Simulation summary

Cu (copper) [Fm-3m, no. 225], Mg_Cu-N_i pair, supercell size: 108 sites
functional: PBEsol on rescaled r²SCAN geometries
remark: not checked against measurements; only an order of magnitude, with no vibrational entropy
log10 of the equilibrium pairing constant (the pairs' concentration over the product of the lone atoms', all per host atom, in dilute solution at 100 °C): 5.4
log10 of the equilibrium pairing constant (the pairs' concentration over the product of the lone atoms', all per host atom, in dilute solution at 400 °C): 3.3